First-principles data

PdTaNbS6 (Cm) by rev-vdW-DF2 -> atomic volume 19 Å³/atom
KLaTi2O6 (P4/mmm), Ba_La, 1 in 4 by r2SCAN (remark: doubtful: the moment doesn't fit the electron count, so bands are partly filled on this k-mesh) -> calculated widest gap in the density of states around EF 2.305 eV, calculated occupied-unoccupied gap 0.000 eV
HfZrO4 (C2/m) by PBE -> average distance from Zr to its 6 nearest neighbors 2.111 Å
PbCdI4 (R-3m), In_Pb, 1 in 4 by vdW-DF (remark: doubtful: the moment doesn't fit the electron count, so bands are partly filled on this k-mesh) -> net spin magnetization integrated over the cell 0.778 μ_B, highest spin moment of any atom 0.243 μ_B
SnGeSSe (Pm) by LDA -> calculated Eg^dir 0.973 eV
CsZnBr3 (P63/mmc) by PBEsol -> elastic stiffness c44 2.74 GPa, ν_VRH 0.315, longitudinal acoustic velocity (polycrystalline average) 2.260 km s⁻¹, isotropic aggregate VS 1.174 km s⁻¹, θD from the mean sound velocity 124.8 K
RhCuAl4 (I422), (100) surface, 9.1 Å film by r2SCAN (remark: doubtful: it includes the strain energy of another functional's geometry) -> surface energy 1.6 J/m^2
CaAl2C2 (110) (P2/m), 7.5 Å film by PET-MAD-S 1.6 (machine-learned potential) -> surface energy 0.6 J/m^2
Pt3PdGe2Si2 (Pm), Ga_Si (8-fold site), 1 in 8 by r2SCAN -> ΔE_sub -0.4 eV
InGaPAs (I212121), V_Ga⁰, 32-atom cell, from the pure elements by PET-OMat-S (machine-learned potential) -> formation enthalpy 3.4 eV
211 MAX phase Nb2AlC (10-10), 10.8 Å film by MACE-MPA-0 (machine-learned potential) -> surface energy 2.6 J/m^2
Ta2NbC3 (I4/mmm), (001) surface, 20.0 Å film by PBEsol -> surface energy 1.7 J/m^2